DFT results

When Fe$_3$Ge (space group No. 221) (uniaxial [001] strain of +2%, laterally clamped) is calculated with SCAN+rVV10, the calculated E$_g$ is 0.0 eV.